Calculated properties

formula  symmetry  system  method  computed band gap [eV]
Ga<sub>5</sub>N<sub>2</sub>P<sub>2</sub>As  Imm2, orthorhombic  ε_[010] = -1%, uniaxial  HSE06  1.2